DFT results

PBEsol + transition-state theory with r²SCAN vibrations run on IrSi (Pnma), stoichiometric crystal (remark: the same calculation in r2SCAN missed its lab check on diffusion in compounds; the perfect crystal would probably distort at 0 K; a lower path may exist; the crystal distorts easily, so it may depend on the cell; may not be converged with the cell's size) finished: local Arrhenius slope −kB ∂ln D/∂(1/T) at 300 °C for net-transport, non-tracer D of whole formula units along c = 4.04 eV, log10 of the mass-transport (not tracer) diffusion coefficient of whole formula units in cm²/s at 100 °C along the c axis = -56.6, log10 of the mass-transport (not tracer) diffusion coefficient of whole formula units in cm²/s at 300 °C along the c axis = -37.5, log10 of the mass-transport (not tracer) diffusion coefficient of whole formula units in cm²/s at 400 °C along the c axis = -32.2
r²SCAN + transition-state theory with r²SCAN vibrations run on TiSi (Pnma), 0.2 at.% excess Ti (remark: this method missed its lab check on diffusion in compounds; leaves out a mechanism that could be faster; a lower path may exist) finished: diffusion activation energy Q in the a direction at 300 °C for net transport of entire formula units (not tracer diffusion) = 3.60 eV, lg(D∥a/(cm²/s)) for net, non-tracer transport of complete formula units, T = 100 °C = -50.7, lg(D∥a/(cm²/s)) for net, non-tracer transport of complete formula units, T = 300 °C = -33.6, lg(D∥a/(cm²/s)) for net, non-tracer transport of complete formula units, T = 400 °C = -28.9, frequency factor D0 for net diffusion of complete formula units along [100], not tracer diffusion = 0.01 cm²/s, ΔV* for diffusion of whole formula units ∥ a (net transport, not tracer) = 0.99 atomic volumes
RPBE + transition-state theory with r²SCAN vibrations run on RhSi (Pnma), 0.2 at.% excess Si (remark: the same calculation in r2SCAN missed its lab check on diffusion in compounds; a lower path may exist) finished: activation energy for net-transport (non-tracer) diffusion of whole formula units along the b axis at 300 °C = 2.54 eV, log10[Df.u. (cm² s⁻¹)] for net mass transport, not tracer diffusion, at 100 °C, ∥ b = -38.4, log10[Df.u. (cm² s⁻¹)] for net mass transport, not tracer diffusion, at 300 °C, ∥ b = -26.5, log10[Df.u. (cm² s⁻¹)] for net mass transport, not tracer diffusion, at 400 °C, ∥ b = -23.2
RPBE + transition-state theory with r²SCAN vibrations run on Al3Ru2 (I4/mmm), 0.2 at.% excess Ru (remark: the same calculation in r2SCAN missed its lab check on diffusion in compounds; a lower path may exist; uses lower magnetic states in which it wasn't relaxed) finished: local Arrhenius slope −kB ∂ln D/∂(1/T) at 300 °C for net-transport, non-tracer D of whole formula units along c = 3.12 eV, log10 of the mass-transport (not tracer) diffusion coefficient of whole formula units in cm²/s at 100 °C along the c axis = -44.1, log10 of the mass-transport (not tracer) diffusion coefficient of whole formula units in cm²/s at 300 °C along the c axis = -29.4, log10 of the mass-transport (not tracer) diffusion coefficient of whole formula units in cm²/s at 400 °C along the c axis = -25.3